Simulation summary

compound	space group	functional	result
Br$_6$KLiNb	No. 15	hybrid DFT (HSE06)	largest sphere-integrated Nb moment magnitude 0.71 Bohr magnetons
AgB$_2$Cd$_2$O$_6$	No. 2	DFT (r2SCAN)	electron effective mass for density of states calculations 8.5 m_e; effective density of states for electrons at T = 300 K 6.2e+20 per cm³; energy distance to the next-lowest conduction band with the same spin orientation 2.42 eV; m$_h$ 8.9 m_e; hole density-of-states effective mass 7.4 m_e; hole effective density of states (Nv) at 300 K 5.1e+20 per cm³